Computed values

1. Cu2ZrTe2Se [C2/m], (20-1) surface, ending in Se over Te, from the bulk band edges: r²SCAN ionization potential 4.6 eV
2. tetragonal Ga₂ZnGeN₄ [I4̄2m, #121], (101) surface plane, outermost layer half a layer of Zn, subsurface N, from the bulk band edges: r²SCAN ionization potential 6.0 eV
3. tetragonal VMg₄O₅ [I4/m, #87], (001) surface plane, outermost layer VMg4O5, subsurface VMg4O5, from the bulk band edges: r2SCAN+U ionization potential 2.4 eV
4. monoclinic In₃TlS₅ [C2/m, #12], (010) surface plane, outermost layer In3TlS5, subsurface In3TlS5, from the bulk band edges: r²SCAN ionization potential 6.4 eV
5. BaNiF4 [Cmc21], (010) surface, ending in F over F and Ba, from the bulk band edges: HSE06 ionization potential 8.2 eV
6. orthorhombic La₂S₃ [Pnma, #62], (201) surface plane, outermost layer half a layer of S, subsurface S (out of LaS), half a layer of La, La (out of LaS), half a layer of S and S, from the bulk band edges: HSE06 ionization potential 5.5 eV
7. monoclinic ZrIn₂F₆ [C2/m, #12], (110) surface plane, outermost layer In, subsurface F, from the bulk band edges: HSE06 ionization potential 5.8 eV
8. rhombohedral VCu₃SeS₃ [R3m, #160], (022̄1) surface plane, outermost layer 3 Cu, subsurface S, from the bulk band edges: r²SCAN ionization potential 5.9 eV
9. tetragonal ZnCdGe₂As₄ [I4̄, #82], (110) surface plane, outermost layer CdGeAs₂, subsurface As, from the bulk band edges: HSE06 ionization potential 5.2 eV
10. triclinic Pb₂HF₁₀P [P1̄, #2], (101̄) surface plane, outermost layer 2 F, subsurface F, from the bulk band edges: HSE06 ionization potential 9.0 eV
11. Ba2MnO3 [C2/c], (10-1) surface, ending in BaMn over BaO2, from the bulk band edges: r2SCAN+U ionization potential 2.8 eV
12. tetragonal AlGaAg₂Te₄ [I4̄, #82], (110) surface plane, outermost layer Te, subsurface AgAl, from the bulk band edges: HSE06 ionization potential 5.5 eV
13. AlWO4 [C2/m], (20-1) surface, ending in O over O and Al, from the bulk band edges: HSE06 ionization potential 7.7 eV
14. Y6IrI10 [P-1], (011) surface, ending in I over I (out of YI), I, Y (out of YI), Y and Y, from the bulk band edges: HSE06 ionization potential 4.3 eV
15. ε-Bi2O3 [Pccn], (010) surface, ending in O over Bi, from the bulk band edges: r²SCAN ionization potential 6.7 eV
16. rhombohedral Ir₃LaSi₇ [R3̄c, #167], (101̄1) surface plane, outermost layer Si, subsurface IrSi, from the bulk band edges: r²SCAN ionization potential 4.3 eV